Crystal; Case; Functional; Remark; Log10 of the zero-point-corrected reverse rate per second (at 125 °C); Log10 of the zero-point-corrected reverse rate per second (at 400 °C)
a C dangling bond (backed by three Si) near the interface of SiO2 on the polar faces of 4H-SiC (model 4); 0.8 Å into the 4H-SiC from interface 2, the C face, (000-1), of 4H-SiC against SiO2, total charge 0, reaction: C• + H2 → C-H + H; LC-ωPBE + transition-state theory with a kT/h prefactor; "one path at one site in one model; the products have a lower arrangement; the same calculation in HSE06 missed its lab check"; 9.3; 11.0